Formula & Symmetry & System & Functional & Vacuum work function [eV] \\
\hline
intermetallic AgAuSn & No. 107 & (100) facet, d_slab = 9.2 Å & PBEsol & 4.3 \\